Computed values

Within HSE06 on r2SCAN geometries, cubic BN (F-43m) doped with Be on 6.25% of the B sites (5.3×10²¹ cm⁻³) (periodically doped with neutral impurities, r2SCAN cell parameters from before doping, excluding SOC) (remark: not checked against measurements) is found to have a Fermi level below the valence band edge (undoped host with as many holes in jellium) of 0.564 eV.
Within RPBE on r2SCAN geometries, Ga diffusion via vacancies in AlOs [#221] (Al-site substitutional–vacancy pair, vacancy also on the Al site) (remark: not checked against measurements; in the lowest pair an atom of Os has filled the Al vacancy and left its own site empty) is found to have a solute-vacancy binding energy (positive if they attract) of 0.20 eV.
Within rev-vdW-DF2, Si3H8 on Ni/Si-terminated NiSi(111) with 8.6 preadsorbed CO per nm² (1.16 nm² surface supercell) (remark: this method missed its lab check on clean surfaces; the surface itself rearranges; an adsorbed state may be short-lived) is found to have a change in adsorption energy from the clean surface (positive if weaker) of 0.15 eV.
Within harmonic transition-state theory on RPBE//rev-vdW-DF2, the reaction Ir(Me-amd)(CO)2* → Ir(Me-amd)(CO)* + CO* on Ir(111) precovered with 15.5 Zn per nm² (1.61 nm² cell, Me-amd: N,N'-dimethylacetamidinate) (remark: may be too fast, as any rise to the separated fragments isn't counted; the reactant is unbound in this method, so this means little) is found to have a log10 of the forward rate constant in s⁻¹ (200 °C) of 0.3, a log10 of the forward rate constant in s⁻¹ (300 °C) of 2.6 and a log10 of the forward rate constant in s⁻¹ (400 °C) of 4.2.
Within DFT (r2SCAN), interstitial-type H defect near the boundary of non-crystalline La2O3 on non-crystalline SiO2 (distance to interface 2 = 1.8 Å, in a-La2O3, CN(O) = 1 at q = +1, CN(La) = 3 at q = -1) (remark: one site in one model; shallow levels aren't counted; includes a wider rearrangement of the stack) is found to have a stable charge with the Fermi level at the VBM of amorphous La2O3 of 1 e and a stable charge with the Fermi level at the CBM of amorphous La2O3 of -1 e.
An O atom (bonded to 2 In and 2 Ga at 1.91 to 2.44 Å) in amorphous ternary oxide containing indium and gallium in a mole ratio of 1 to 1 (non-defective cell, melt-quench realization 6) was studied in DFT (r2SCAN) (remark: such values missed their lab check; a learned potential made the glass; the sign means little, as η is near 1), where its quadrupole coupling C_Q of ¹⁷O equals -2.29 MHz and its field-gradient asymmetry η equals 0.92.
Within harmonic transition-state theory on r2SCAN+rVV10//rev-vdW-DF2, the CH3CHC* → CH2CHC* + H* step on the (101) face of Al/Cu-terminated θ-CuAl2 (remark: the same calculation in rev-vdW-DF2 missed its lab check on barriers) is found to have a log10 of the forward rate constant in s⁻¹ (200 °C) of -1.0, a log10 of the forward rate constant in s⁻¹ (300 °C) of 1.3, a log10 of the forward rate constant in s⁻¹ (400 °C) of 3.0 and a log10 of the backward rate constant in s⁻¹ (300 °C, per site at unit coverages) of 1.6.
Within DLPNO-CCSD(T)/CBS//B3LYP-D4 plus ωB97M-V/SMD solvation, the reaction of Sn(OH)3(OSnF2(OH)) with H2O2 in water to yield SnF2(OH)(OOH) and Sn(OH)4 (undissociated solutes at 1 mol L⁻¹ in pure water, no explicit solvent molecules) (remark: checked against only a few measurements) is found to have a Gibbs energy of reaction at 25 °C of 19.5 kJ/mol.
Within r2SCAN ΔSCF on r2SCAN+rVV10 geometries, a Y atom (in C12H14Y; bonded to 10 C, and to 2 O of the surface) of the adsorbed product of the step O-H* + Y(MeCp)3 → O-Y(MeCp)2* + MeCpH on silanol-terminated SiO2 (α-cristobalite, (101) face) with 4.9 single ≡Si–OH sites per nm² (surface coverage 0.61 nm⁻²) (remark: its lab check passed, but had no case like this; its calibration, in a metal, may not carry over; the product may have lower forms; less sure for a transition metal in a compound) is found to have a core-level Y 3d5/2 binding energy (from the vacuum level of the adsorbate-free surface, calibrated to one measured line) of 162.22 eV.
A primary knock-on phosphorus atom in gallium phosphide [#216] (4-fold coordinated by Ga, 144 atoms in the cell, 0 K, knock-on direction ≈3° from [-1-1-1] and 3° from an outward bond vector, Ga atom 2.4 Å ahead and 0.1 Å off that line, one run with recoil energy 14.3 eV) was studied in r2SCAN molecular dynamics (remark: the pseudopotentials are a few % off in the closest collision), where its potential energy over the perfect crystal's (at 39.36 fs) equals 3.60 eV, its potential energy over the perfect crystal's (at 59.81 fs) equals 6.97 eV, its potential energy over the perfect crystal's (at 89.65 fs) equals 11.26 eV, its potential energy over the perfect crystal's (at 131.03 fs) equals 9.37 eV, its potential energy over the perfect crystal's (at 193.48 fs) equals 11.62 eV and its potential energy over the perfect crystal's (at 293.54 fs) equals 9.96 eV.
An In atom (with a share of the trapped electrons; neighbours O at 2.06, 2.08, 2.29, 2.29 and 2.55 Å; nearest metal In at 2.83 Å; 2.67 Å from the defect) at interstitial H (charge -1; as a hydroxyl; nearest metals Ga at 2.5 Å, In at 2.6 Å, In at 2.7 Å, Ga at 2.8 Å and In at 3.5 Å) in amorphous ternary oxide containing indium and gallium in a mole ratio of 2 to 1 was studied in HSE06 ΔSCF on r2SCAN geometries (remark: not checked against measurements; a learned potential made the glass; it may ionize in a larger cell; metals trap two of the electrons, and in HSE06 such forms are almost never as stable as charge +1; without the cell's charged background, about 0.2 eV higher per unit of positive charge), where its core-level In 3d binding-energy shift (relative to its element's mean in the defect-free film) equals -0.44 eV.
Within optB86b-vdW on r2SCAN geometries, Fe diffusion via vacancies in divanadium nitride [#162] (replacing vanadium, with a vanadium-site vacancy as its partner) (remark: the same calculation in r2SCAN missed its lab check) is found to have an activation energy of diffusion at a fixed vacancy concentration of 2.05 eV.
CHCHO* → C2H2* + O* on Rh(100) was studied in rev-vdW-DF2, where its C-O distance in the transition state (breaking bond) equals 1.94 Å, its magnitude of the transition state's imaginary frequency (rigid slab) equals 421 cm-1, its net Bader charge on the adsorbate in the transition state equals -0.84 e and its zero-point correction to the forward barrier equals -0.08 eV.
Within PBEsol on r2SCAN geometries, a-SiO2 with one OH per six Si and one extra Ag atom (E_F = E_g/2 above the VBM) (remark: not checked against measurements; the glass is a bond-switching model) is found to have a most stable charge state of 1 e.
The band of the symmetric stretch of H bonded to Mo and Si (mixed with the antisymmetric stretch of H bonded to Mo and Si; 2 modes per cell) at the reacting site after the step SiH2Cl2 → SiH2Cl* + Cl* on clean (110) surface of molybdenum (1.1 nm² supercell) was studied in DFT (PBEsol) (remark: such values missed their lab check in r2SCAN+rVV10; the product may have lower forms), where its harmonic wavenumber (intensity-weighted mean) equals 1553 cm-1.
Within r2SCAN+rVV10 on rev-vdW-DF2 geometries, an ordered monolayer of the thiol C6H6S (R-SH → RS* + H*, R = phenyl, H* on a surface anion) on bare SnO2(110) in the rutile structure (remark: this kind of calculation missed its lab check; sensitive to the slab's thickness) is found to have a packing density with the lowest energy per molecule (out of 2.33, 3.11 and 4.66) of 2.33 molecules/nm².
A Ti atom (bonded to 6 N at 1.96 to 2.34 Å; bonded to the added N; 0.3 Å into the electrode from the electrode's outer plane) at N on O's site (1.5 Å into the monoclinic HfO2(010) from the electrode's outer plane) in a stack of O-enriched TiN(001)/monoclinic HfO2(010)/TiN(001) heterostructure (O excess of 7.5 nm⁻²) was studied in r2SCAN ΔSCF (remark: atoms' shifts narrowly missed their lab check; one small model of the interface; includes a wider rearrangement of the stack), where its core-level Ti 2p3/2 binding energy (from the Fermi level, calibrated to one measured line) equals 455.20 eV and its core-level Ti 2p binding-energy shift (relative to the mean line inside the electrode without the defect) equals 0.05 eV.
Within RPBE//rev-vdW-DF2, the reaction Ru(tmm)(CO)3* → Ru(CH2C(CH)CH2)(CO)3* + H* on Ru(10-15) precovered with 11.8 H per nm² (1.69 nm² cell, tmm: trimethylenemethane) is found to have an energy of the transition state relative to the gas-phase reactant of 0.71 eV and an energy of the transition state less that on the clean surface, both relative to the gas of 2.10 eV.
Within DFT (r2SCAN), H_i in cuprite cuprous oxide (charge +1, Cs symmetry, local vibrational mode: the 6th highest of 6 found about its light atoms, mostly of atoms other than the defect's H, in a phonon gap) (remark: the structure may be metastable in r2SCAN) is found to have a share of the mode's kinetic energy (on an O 0.98 Å from the defect's H) of 0.57, a share of the mode's kinetic energy (on a nearby Cu) of 0.09, a share of the mode's kinetic energy (on the defect's H) of 0.04, a share of the mode's kinetic energy (on a nearby O, the higher in share of 2 such) of 0.02 and a share of the mode's kinetic energy (on a nearby O, the lower in share of 2 such) of 0.02.
Na_i in sphalerite (zinc sulfide) was studied in r2SCAN with HSE06 band edges (remark: a lower state may be missing), where its highest stable charge equals 1 e and its lowest stable charge equals 0.00 e.
Within HSE06 on r2SCAN+rVV10 geometries, 2H-WS2 (P63/mmc) with Te on 2.08% of the S sites (7.7×10²⁰ cm⁻³) (bulk layered crystal, periodic array of neutral dopants, at the undoped r2SCAN+rVV10 lattice, no spin-orbit coupling) (remark: not checked against measurements) is found to have an energy of the conduction valley at 0.25 of the way from K to H relative to the band edge (undoped host) of 0.122 eV and a change on doping in the energy of the conduction valley at 0.25 of the way from K to H relative to the band edge of 0.066 eV.
Ca diffusion via vacancies in pentatitanium trisilicide [#193] (Ti-site substitutional–vacancy pair, vacancy also on the Ti site) was studied in DFT (r2SCAN) (remark: not checked against measurements), where its solute-vacancy binding energy (positive if they attract) equals 0.14 eV.
Boron trapped by the platinum vacancy in platinum dialuminide [#225] was studied in RPBE on rescaled r2SCAN geometries (remark: not checked against measurements; the lowest interstitial has a host atom off its site, which may take a high barrier to reach; in the undisturbed crystal it would dissolve less, bind to vacancies much more strongly and perhaps move faster), where its log10 of the vacancies per host atom needed to trap half of the B (100 °C) equals -32.1, its log10 of the vacancies per host atom needed to trap half of the B (400 °C) equals -17.7 and its log10 of the vacancies per host atom needed to trap half of the B (800 °C) equals -11.0.
F_i in alpha-calcium fluoride (net spin moment: 0 μB for charge +1, 1 μB for charge 0) was studied in DFT (r2SCAN) (remark: the spin is unsure; may be a broken-symmetry spin state; one vibration describes it poorly; one charge would lose its carrier to a band; such values missed their lab check), where its Huang Rhys factor (charge +1, from the geometry of charge 0) equals 14, its effective phonon energy (charge +1, along the +1/0 configuration coordinate) equals 22 meV, its Huang Rhys factor (charge 0, from the geometry of charge +1) equals 85 and its effective phonon energy (charge 0, along the +1/0 configuration coordinate) equals 24 meV.
Within harmonic transition-state theory on r2SCAN+rVV10//rev-vdW-DF2, the reaction Co(acac)2* → Co(acac)* + acac* on Si-terminated CoSi2(111) precovered with 8.1 H per nm² (1.49 nm² cell, acac: acetylacetonate) (remark: the same calculation in rev-vdW-DF2 missed its lab check on clean surfaces' barriers; the layer has a lower arrangement that the search missed; DFT didn't follow the whole path; may be too fast, as any rise to the separated fragments isn't counted; may be bound too weakly, as this method favours another spin) is found to have a log10 of the forward rate constant in s⁻¹ (200 °C) of 9.0, a log10 of the forward rate constant in s⁻¹ (300 °C) of 10.0, a log10 of the forward rate constant in s⁻¹ (400 °C) of 10.6 and a log10 of the reaction probability per collision from the gas (300 °C, if the layer doesn't block it) of 0.0.
Within DD-PBE0 on HSE06 geometries, the Hf_Al–Zr_Al center in alpha-alumina [#167] (charge -1, spin 1/2, about C1 symmetry, nucleus: O with 2 Al at 1.74 to 1.82 Å, 1 Hf at 2.09 Å and 1 Zr at 2.11 Å, 2.11 Å from the atom with the most spin) is found to have an isotropic ¹⁷O hyperfine coupling a of 1.44 MHz, an axial ¹⁷O hyperfine coupling b (A∥ = a + 2b) of -3.75 MHz, a quadrupole coupling eQVzz/h of ¹⁷O of -2.32 MHz and a net spin on the atom (in its Voronoi cell) of 0.051 electrons.
Within HISS, Ag on Zn's site next to a vacancy of Zn in wurtzite ZnO [P63mc] (net spin 1 μB at charge -2 and 0 μB at charge -3) (remark: the pair isn't bound at some charges; an unsure charge correction; from an extrapolated curve; such barriers missed their lab check, and real ones can be far lower) is found to have a classical capture barrier from the configuration-coordinate curves (hole capture at charge -3) of 1.23 eV.
A Ga atom (bonded to 4 O at 1.80 to 1.90 Å) in amorphous In-Ga-Zn oxide (In:Ga:Zn = 2:1:2) (defect-free, quenched sample 5) was studied in HSE06 on r2SCAN geometries (remark: such values missed their lab check; a learned potential made the glass), where its quadrupole coupling C_Q of ⁷¹Ga equals -19.4 MHz.
Within HSE06 on r2SCAN geometries, an O atom (bonded to 2 In, 1 Ga and 1 Zn; 2.15 Å from the defect) at an O vacancy (charge 0; the missing O was bonded to 1 In, 1 Ga and 1 Zn; nearest metals Zn at 2.1 Å, In at 2.3 Å, Ga at 2.5 Å, Ga at 2.6 Å and Zn at 3.2 Å) in non-crystalline In–Ga–Zn oxide with [In]:[Ga]:[Zn] = 3:2:1 (remark: such values missed their lab check; a learned potential made the glass) is found to have a quadrupole coupling C_Q of ¹⁷O of 1.96 MHz.
An O atom (neighbours Zn at 2.02 Å (which has 5 O), In at 2.10 Å (5 O), In at 2.23 Å (6 O)) in amorphous In-Ga-Zn oxide (In:Ga:Zn = 2:1:3) (defect-free, quenched sample 4, 1 eV broadening, energy scale calibrated to ZnO's measured peak) was studied in r2SCAN with a full core hole (remark: not checked against measurements; a learned potential made the glass), where its peak cross-section of the O K-edge absorption (1st of 3 peaks) equals 0.92 Mb, its peak cross-section of the O K-edge absorption (2nd of 3 peaks) equals 0.78 Mb and its peak cross-section of the O K-edge absorption (3rd of 3 peaks) equals 0.70 Mb.
Within harmonic transition-state theory on r2SCAN+rVV10//rev-vdW-DF2, cyclo[CH2CH2CH2CHCH]* → cyclo[CH2CH2CHCHCH]* + H* over Si-terminated HfSi(210) in the b < c < a axis setting (remark: the same calculation in rev-vdW-DF2 missed its lab check on barriers) is found to have a log10 of the forward rate constant in s⁻¹ (200 °C) of 4.1, a log10 of the forward rate constant in s⁻¹ (300 °C) of 5.5, a log10 of the forward rate constant in s⁻¹ (400 °C) of 6.5, a log10 of the backward rate constant in s⁻¹ (300 °C, per site at unit coverages) of 9.3 and a log10 of the reaction probability per collision from the gas (300 °C) of -2.9.
Within DFT (r2SCAN), chlorine trapped by the boron vacancy in titanium diboride [#191] (Cl adjacent to 3 B and 6 Ti, including the cost of creating the B vacancy, relative to gas-phase Cl2 and pure boron) (remark: not checked against measurements) is found to have a solution energy (without zero-point energy) of 8.85 eV and a solution energy (with zero-point energy) of 8.89 eV.